First-principles data

An O atom (bonded to 2 In and 2 Zn at 2.09 to 2.18 Å) in low-density amorphous InGaZnO4 (5.24 g/cm³) (defect-free, melt-quenched sample 4) was studied in HSE06 on r2SCAN geometries (remark: such values missed their lab check; a learned potential made the glass), where its nuclear quadrupole coupling constant C_Q of ¹⁷O equals 3.75 MHz.